crystal, system, theory, remark, result
a-HfO₂ (6.7 OH/nm²), "reaction HfCl4 → HfCl3* + Cl* at a full inhibitor layer of butyl(dimethylamino)dimethylsilane (bound by SiMe2(nBu)(NMe2) + H* → SiC6H15* + C2H7N; 2.5 per nm²), less one molecule per cell,, simulation cell cross-section 1.19 nm²", r2SCAN+rVV10, not checked against measurements; one patch of a glass that a learned potential made, "reaction energy with the products still adsorbed, referenced to the separated reactants -1.24 eV"
OH-terminated wurtzite ZnO(0001) with a bridging hydroxyl density of 5.6 nm⁻², "reaction Ru(tmm)(CO)3 → Ru(tmm)(CO)2* + CO (Ru(tmm)(CO)3 = tricarbonyl(trimethylenemethane)ruthenium) at a full inhibitor layer of (dimethylamino)trimethylsilane (bound by SiMe3(NMe2) + H* → SiC3H9* + C2H7N; 2.8 per nm²), less one molecule per cell,, simulation cell cross-section 1.44 nm²", rev-vdW-DF2//r2SCAN+rVV10, not checked against measurements; the polar slab has an unscreened field, "reaction energy with the products still adsorbed, referenced to the separated reactants 0.73 eV; reaction energy including product desorption, relative to the separated reactants 0.66 eV"